DFT results

compound & space group & system & theory & result \\
\hline
Pt2NiPdGe4 & P21 & 2 + 2 superlattice & LDA & ΔH_f -0.5 eV atom⁻¹ \\
MnBi₂Te₄ & - & two-dimensional structure, two layers, parallel, Te over a deeper Te & PBE+D3(BJ) & maximum site-projected spin moment 4.061 μ_B; interlayer binding energy E_b of the two sheets 0.445 J/m^2 \\
orthorhombic Zr₂Mo & Fmmm & - & SevenNet-0 (machine-learned potential) & volume 20 Å3/atom \\
Ni2Pt2GeSi3 & Pm & 1 + 1 superlattice & PBEsol & ΔH_f -0.6 eV atom⁻¹ \\